formula	space group	system	theory	result
ordered K3Au2Br0.5Cl0.5	I4/mmm	-	BEEF-vdW	softest optical mode frequency at q = 0 (negative if unstable) 28.18 cm⁻¹
PtCo4Pd	P2/m	-	r2SCAN meta-GGA	softest optical mode frequency at q = 0 (negative if unstable) 56.72 cm⁻¹
Sn2Co2Ni	P3m1	-	DFT (PBEsol)	softest optical mode frequency at q = 0 (negative if unstable) 80.68 cm⁻¹; phonon-limited basal-plane resistivity at room temperature 14.31 uOhm cm; phonon-limited electrical resistivity ρ_c at room temperature 32.03 uOhm cm; λ 0.194; electronic mean free path at room temperature 7.571 nm
B3N2P	Imm2	+3.6% biaxial strain in the (100) plane, other dimensions held	r2SCAN meta-GGA	softest optical mode frequency at q = 0 (negative if unstable) 386.1 cm⁻¹
Al5InP3Sb3	P3m1	-	HSE06 hybrid DFT	softest optical mode frequency at q = 0 (negative if unstable) 32.03 cm⁻¹
ordered Hf0.5Zr0.5VGe	I4mm	same cell size and shape as HfZrNb2Ge2	HSE06 hybrid DFT	softest optical mode frequency at q = 0 (negative if unstable) 98.84 cm⁻¹
Rb2SeI4	I4/mmm	-	optB88-vdW	softest optical mode frequency at q = 0 (negative if unstable) 21.76 cm⁻¹
AlMg6Ge	P4/mmm	-	DFT (PBEsol)	softest optical mode frequency at q = 0 (negative if unstable) 92.59 cm⁻¹